First-principles data

## TaNbSn4Se12, sheet
PET-MAD-S 1.6 (machine-learned potential) results
energy of mixing from NbSn2Se6 and TaSn2Se6 as such sheets: -0.499 meV/atom